Computed values

| compound | space group | functional | result |
|---|---|---|---|
| Ti2NiSb2 | P63/mmc | r2SCAN | NN Ni–Sb separation 2.43 Å; NN Ti–Sb separation 2.81 Å |
| LaCr2AmO6 | Pmc21 | r²SCAN+U | magnetisation μ$_{0M}$ 0.60 T |
| Mg3Ni2Ga9 | Immm | r2SCAN | lightness (L*) 84; a* 0.00; CIELAB b* (+ yellow, − blue) 1; C* value in CIELAB color space 1 |
| Zn$_{3}$Ga$_{13}$ | Cm | r2SCAN | formation energy 0.10 eV atom⁻¹ |